Simulation summary

At the PBE level, SrPdPF in P4/nmm, No. 129 shows a density of 5.45 g/cm³, an energy above competing phases of 59 meV/atom, a cohesive energy of 4.43 eV/atom and a states at Fermi level of 0.38 per eV per atom.